First-principles data

Within r2SCAN+rVV10, AlAgSiTe₄ (I-4) is found to have a highest phonon frequency of 370 cm-1, a highest longitudinal phonon frequency at gamma of 369 cm-1, a mean phonon frequency of 156 cm-1, a Debye temperature of the mean phonon frequency of 300 K, a widest phonon gap of 104 cm-1 and a zero point energy of 29.1 meV/atom.

Pt₄Si (P4/nmm) was studied in r²SCAN, where its plasma energy equals 5.5 eV, its root mean square Fermi speed equals 0.62 ×10⁶ m/s, its states of both spins at Fermi level equals 0.46 per eV per atom, its electron phonon coupling lambda equals 0.29, its transport electron phonon coupling equals 0.30 and its phonon energy below which half of the transport coupling lies equals 12 meV.

Within r2SCAN+SOC, electrons in SnAs4Se7 (P-3m1) (remark: The undoped crystal's own electrons and holes change the coefficient by 10 μV/K or more up to 10¹⁹ per cm³ at 600 K and up to 10¹⁹ at 900 K, and the second set's often at heavier doping and lower temperature too. Those values hang on the gap, and on giving electrons and holes the same relaxation time. r2SCAN usually makes a gap too narrow. HSE06 gives these bands a gap of 0.42 eV) is found to have a Seebeck coefficient at 900 K (doping 1e+18 per cm³) of -70 μV/K, a Seebeck coefficient at 900 K (doping 1e+19 per cm³) of -120 μV/K, a Seebeck coefficient at 900 K (doping 1e+20 per cm³) of -173 μV/K and a Seebeck coefficient at 900 K (doping 1e+21 per cm³) of -123 μV/K.

SrCu3Mn4O12 (Im-3) (at 600 K) was studied in r2SCAN+U, where its median free path (heat carriers) equals 32 nm, its median speed (heat carriers) equals 4.2 km/s and its median lifetime (heat carriers) equals 7.3 ps.

Within r²SCAN, G-La2Si2O7 (P21/c) (at 300 K) is found to have a cubic forces at classical thermal displacements percent of harmonic of 14, a four phonon percent of heat carrying phonons scattering of 10 and a tunnelling percent of conductivity of 33.

Within HSE06+SOC, electrons in MgInAlF6 (P312) is found to have a Seebeck coefficient at 600 K (doping 1e+18 per cm³) of -674 μV/K, a Seebeck coefficient at 600 K (doping 1e+19 per cm³) of -476 μV/K, a Seebeck coefficient at 600 K (doping 1e+20 per cm³) of -282 μV/K and a Seebeck coefficient at 600 K (doping 1e+21 per cm³) of -111 μV/K.

tetragonal VPbO₃ (at 300 K) was studied in r2SCAN+U, where its frequency below which heat is carried in 100 nm grains (50%) equals 62 cm-1 and its frequency below which heat is carried in 100 nm grains (90%) equals 331 cm-1.

Within r2SCAN+rVV10, Mo₂CrSe₂S₄ (R3m) (at 600 K) is found to have a median free path (heat carriers) of 63 nm, a median speed (heat carriers) of 3.5 km/s and a median lifetime (heat carriers) of 14 ps.